Computed values

3C-carborundum [F-43m, #216], -3% biaxial strain in the (001) plane by PBE+D3 -> calculated band gap 1.05 eV [expt.: unstrained SiC (3C, F-43m): band gap = 2.36 eV (approximate)]
rock-salt SrO [Fm-3m] by GW (G0W0 from PBEsol) -> calculated band gap 5.03 eV [expt.: band gap = 5.8 eV]
PbNbAsO6 [P312, #149] by r2SCAN meta-GGA (remark: without LO-TO splitting) -> highest zone-center phonon 739 cm-1
CdMnTe2 [Cm, #8], +0.75% biaxial strain in the (001) plane by DFT (PBEsol) -> lattice constant a 7.757 Å, lattice constant b 4.547 Å, lattice constant c 7.695 Å, density 5.489 g/cm³, mean distance to the nearest neighbour 2.710 Å, shortest distance from Cd to its first shell of neighbours 2.798 Å
GeSnSe4, ultrathin sheet by r2SCAN meta-GGA -> electron affinity 5.53 eV
Ge4S2SeTe [Pm, #6], +1% biaxial strain in the (001) plane by rev-vdW-DF2 -> hole mass (harmonic mean over directions) 0.832 m_e, energy relative to the unstrained cell 1.160 meV/atom, mean in-plane stress, positive in tension 0.805 GPa
In2Ga2SiO8 [C2/m] by SevenNet-0 (machine-learned potential) -> bulk modulus 153 GPa
Al8Se5S3 [Cm, #8] by PET-OMat-S+D3(BJ) (machine-learned potential) -> bulk modulus 29 GPa